crystal, case, functional, remark, shift on doping of the lowest level into which the valence band edge splits [eV], spectral weight of the lowest level into which the valence band edge splits [%], shift on doping of the second-lowest level into which the valence band edge splits [eV], spectral weight of the second-lowest level into which the valence band edge splits [%]
monoclinic β-Ga₂O₃ (C2/m) with 1.67% of the Ga atoms replaced by B (6.3×10²⁰ cm⁻³), "neutral dopants periodically arranged on Cs sites with 4-fold oxygen coordination, undoped lattice constants from r2SCAN, SOC omitted", LAK on r2SCAN geometries, "not checked against measurements; another form is close in energy, and other methods may prefer it", -0.093, 13, 0.012, 77